Calculated properties

gaseous Ag(allyl)⁻, doublet, anion of: (allyl)silver by ωB97X-D3(BJ) -> shortest distance from the central silver atom to a ligand carbon atom 2.225 Å, longest Ag(center)–C(ligand) distance 3.942 Å